HSE06 run on ordered Sc3Ga0.25Al0.75 [P4/mmm], neutral Al vacancy (V_{Al}) (site 2 of 2), periodic cell with 32 atoms finished: DOS near EF (about ±0.4 eV) = 1.159 states/eV per atom
optB86b-vdW run on AuFe2Hf5 [I4/mcm], neutral Au vacancy (V_{Au}), periodic cell with 32 atoms finished: DOS near EF (about ±0.4 eV) = 0.911 states/eV per atom
PBEsol run on BaOsO3 [Pm-3m], neutral Os vacancy, 35-atom cell finished: DOS near EF (about ±0.4 eV) = 0.581 states/eV per atom, net spin magnetic moment per cell = 0.001 μB, largest local magnetic moment (spin contribution) = 0.000 μB
r2SCAN run on Sc6S5 [C2/m], neutral S interstitial, 33-atom cell finished: DOS near EF (about ±0.4 eV) = 0.514 states/eV per atom
HSE06 run on Co2Rh [Fd-3m], neutral Rh on the Co site (Rh_{Co}), periodic cell with 24 atoms finished: DOS near EF (about ±0.4 eV) = 0.403 states/eV per atom, electron spin polarization in an energy window around EF = -50.84 %, net spin magnetic moment per cell = 38.05 μB, largest local magnetic moment (spin contribution) = 2.241 μB
HSE06 run on SnGe2Si2C [Cm] finished: DOS near EF (about ±0.4 eV) = 0.107 states/eV per atom
HISS run on In3NiPt2La3 [P31m], neutral In interstitial (In_{i}), periodic cell with 27 atoms (remark: doubtful: the average over energy may be far from the value at the Fermi level itself, and can even change the other way) finished: DOS near EF (about ±0.4 eV) = 0.430 states/eV per atom
r2SCAN run on CrPt5P [P4/mmm], neutral Pt vacancy (11-fold site), 28-atom cell finished: DOS near EF (about ±0.4 eV) = 0.640 states/eV per atom, electron spin polarization in an energy window around EF = 61.34 %, net spin magnetic moment per cell = 13.77 μB, largest local magnetic moment (spin contribution) = 3.458 μB
HSE06 run on Zr4Hf3CN6 [P1] finished: DOS near EF (about ±0.4 eV) = 0.252 states/eV per atom
rVV10 run on ordered Hf0.4Zr0.4Ti0.2Se2 [P3m1], neutral Ti on the Hf site (Ti_{Hf}) (site 1 of 2), periodic cell with 45 atoms finished: DOS near EF (about ±0.4 eV) = 0.259 states/eV per atom
PBEsol run on La3RhIn3Si2 [P31m] finished: DOS near EF (about ±0.4 eV) = 0.462 states/eV per atom
HSE12s run on MoPd9Ag2 [P4/mmm] finished: DOS near EF (about ±0.4 eV) = 0.605 states/eV per atom
HSE06 run on SnInLaCa [F-43m] finished: DOS near EF (about ±0.4 eV) = 0.535 states/eV per atom
BLYP run on AlAu2Sr2 [Fdd2], neutral O at an interstitial site (O_{i}), periodic cell with 30 atoms finished: DOS near EF (about ±0.4 eV) = 0.511 states/eV per atom
HSE03 run on WHfSi [Pnma] finished: DOS near EF (about ±0.4 eV) = 0.328 states/eV per atom
PBEsol run on SnPd2P [Pnma], substitutional As on the P site (As_{P}), 1 of 8 replaced finished: DOS near EF (about ±0.4 eV) = 0.307 states/eV per atom
r2SCAN+rVV10 run on Ti2CAs [R-3m], substitutional Mn on the Ti site (Mn_{Ti}), 1 of 14 replaced finished: DOS near EF (about ±0.4 eV) = 0.546 states/eV per atom
HISS run on BaLa2Cu [P-3m1] finished: DOS near EF (about ±0.4 eV) = 1.516 states/eV per atom
HSE06 run on FeRhCaP2 [F222] finished: DOS near EF (about ±0.4 eV) = 0.223 states/eV per atom
r2SCAN run on Zr2V3Al [R-3m], Mo substituting for Zr, 12.5% Mo finished: DOS near EF (about ±0.4 eV) = 1.346 states/eV per atom
r2SCAN+SOC run on Y5Si3 [P63/mcm], La substituting for Y (8-fold site), 1 in 20 finished: DOS near EF (about ±0.4 eV) = 0.570 states/eV per atom
rev-vdW-DF2 run on Ga3PtSr [I4mm] finished: DOS near EF (about ±0.4 eV) = 0.428 states/eV per atom
r2SCAN run on Ga3ZnLa [P-1] finished: DOS near EF (about ±0.4 eV) = 0.298 states/eV per atom
WC run on HfZrAu2 [P4mm] finished: DOS near EF (about ±0.4 eV) = 0.517 states/eV per atom
OFR2 run on Al4NiPtIr2 [P4mm] finished: DOS near EF (about ±0.4 eV) = 0.292 states/eV per atom
r2SCAN run on Ag3Pt [P-6m2], substitutional Mg on the Ag site (Mg_{Ag}) (next to 12 Ag), x_Mg = 16.7% finished: DOS near EF (about ±0.4 eV) = 0.340 states/eV per atom
rev-vdW-DF2 run on Mo8Ta3 [C2/m] finished: DOS near EF (about ±0.4 eV) = 0.500 states/eV per atom
WC run on rock-salt HfC [Fm-3m], substitutional Ir on the Hf site (Ir_{Hf}), 1 of 16 replaced finished: DOS near EF (about ±0.4 eV) = 0.253 states/eV per atom
optB86b-vdW run on Mo4WNb2 [Fmm2] finished: DOS near EF (about ±0.4 eV) = 0.593 states/eV per atom
TASK run on Ir5ZrP [P4/mmm], neutral P vacancy (V_{P}), periodic cell with 28 atoms finished: DOS near EF (about ±0.4 eV) = 0.724 states/eV per atom
PBEsol run on CaSr2Ba3 [Cmmm], neutral Ba on the Sr site (Ba_{Sr}), periodic cell with 24 atoms finished: DOS near EF (about ±0.4 eV) = 1.399 states/eV per atom
HSE06 run on NbHf2TiO8 [Pmm2], substitutional Zr on the Hf site (Zr_{Hf}) (site 2 of 2), 1 of 4 replaced finished: DOS near EF (about ±0.4 eV) = 0.091 states/eV per atom